Simulation summary

Q: What does PBE give for VCrLiF$_6$ (R3, no. 146)?
A: The magnetic moment per atom is 0.67 Bohr magnetons per atom.